Calculated properties

Calculations on the gas-phase reaction Si(OCH3)3(CH2CH2CH3) + Si(OH)(NH2)3 → Si(NH2)3(OSi(OCH3)2(CH2CH2CH3)) + CH3OH (second reactant: a molecular model of a silanol on nitride; surface modeled: silicon nitride) with ωB97M-V//ωB97X-D3(BJ) (remark: not checked against measurements) yield an enthalpy change from reactants to products at 298 K of -27.1 kJ/mol, a reaction Gibbs free energy (T = 100 °C, p = 1 bar) of -16.3 kJ/mol, a reaction Gibbs free energy (T = 200 °C, p = 1 bar) of -12.9 kJ/mol, a reaction Gibbs free energy (T = 300 °C, p = 1 bar) of -9.4 kJ/mol and a reaction Gibbs free energy (T = 400 °C, p = 1 bar) of -5.8 kJ/mol.
Calculations on wurtzite GaN with Sb on 4.17% of the cation sites (stress-free, one quasi-random Ga46Sb2N48 cell, single domain) with DFT-r2SCAN (remark: not checked against measurements; functionals disagree widely) yield a piezoelectric stress constant e33 of 0.21 C/m2.